| crystal | space group | system | method | average DOS within approximately ±0.4 eV of the Fermi level [states/eV per atom] | strain energy [meV/atom] | average in-plane normal stress (+ tensile, − compressive) [GPa] |
|---|---|---|---|---|---|---|
| ZrTiSi4 | C2/m | -1% biaxial strain in the (010) plane | r²SCAN | 0.279 | 2.578 | -2.560 |